Crystal	Symmetry	Case	Theory	Remark	Calculated bandgap [eV]
trigonal InSnCrCl₆	P3, trigonal	strained +1.5% in shear between [11̄00] and [112̄0]	rVV10	-	1.5
hexagonal MgSc₂SnO₆	P6̄m2, hexagonal	-	LDA+U	-	1.4
monoclinic GaSiGe₂C₃N	Pm, monoclinic	-	r²SCAN+D3(BJ)-ATM	-	2.5
orthorhombic Cr₂PdB₂	Immm, orthorhombic	-	HSE06	not the ground state; doubtful	0.0